Compound  System  Theory  Remark  Cation ⟨q_Bader⟩ in cation layer 1 [e]  Cation ⟨q_Bader⟩ in cation layer 2 [e]  Cation ⟨q_Bader⟩ in cation layer 3 [e]  Cation ⟨q_Bader⟩ in cation layer 4 [e]  Cation ⟨q_Bader⟩ in cation layer 5 [e]  Cation ⟨q_Bader⟩ in cation layer 6 [e]
wurtzite-structured ZnO(0001) thin film with rhenium (0001) top and bottom electrodes shorted together  8 cation planes thick, hcp Re strained to fit the film, single domain, planes counted from the interface that the polarization points away from  r2SCAN+rVV10  not checked against measurements; an interface reacted  0.91  1.26  1.26  1.26  1.26  1.26
tetragonal P4mm BaTiO3(001) ferroelectric capacitor with Cr(001) electrodes under short-circuit boundary conditions  17 cation planes thick, ending in BaO, bcc Cr strained to fit the film, started as one domain, polarity named as it started, planes counted from the interface that the polarization points away from  r2SCAN+rVV10  not checked against measurements; the film split into two opposed domains, so its polarization and field are only means  1.44  2.19  1.56  2.24  1.56  2.26
PbZr0.5Ti0.5O3(001) thin-film capacitor (polar tetragonal P4mm phase) with TiN(001) electrodes at zero bias (short circuit)  16 cation planes thick, ending in (Zr,Ti)O2 below and PbO above, ordered alloy, rock-salt TiN strained to fit the film, abrupt single-domain model, polarized toward the top interface, planes counted from the interface that the polarization points away from  r2SCAN+rVV10  not checked against measurements; the electrode is strained by up to 5.5%  2.42  1.40  2.45  1.40  2.45  1.40
a shorted capacitor of polar (Pca21) ZrO2 (001) between Mo(110) electrodes  8 cation planes thick, bcc Mo strained to fit the film, abrupt single-domain model, polarization counted from cubic fluorite, with 1/2 O removed for each outermost cation at its top interface, polarized toward the top interface, planes counted from the interface that the polarization points away from  r2SCAN+rVV10  not checked against measurements  2.44  2.68  2.68  2.68  2.68  2.68
shorted MIM capacitor with a wurtzite Al0.67Sc0.33N(0001) dielectric and Ir(111) electrodes  8 cation planes thick, ordered alloy with zigzag chains of the rarer cation, fcc Ir strained to fit the film, abrupt single-domain model, polarized from bottom to top, with one N vacancy in the outermost layer at the bottom interface, one per 55 Å², neutral cell, planes counted from the interface that the polarization points away from  r2SCAN+rVV10  not checked against measurements  2.17  2.23  2.23  2.23  2.23  2.23
shorted ferroelectric capacitor with P4mm PbZr0.5Ti0.5O3(001) meeting the terminal Ir plane of IrAl(001) at both interfaces  16 cation planes thick, ending in (Zr,Ti)O2 below and PbO above, ordered alloy, CsCl-type IrAl strained to fit the film, abrupt single-domain model, polarized toward the top interface, planes counted from the interface that the polarization points away from  r2SCAN+rVV10  not checked against measurements; the electrode is strained by up to 5.7%  2.39  1.41  2.45  1.40  2.45  1.40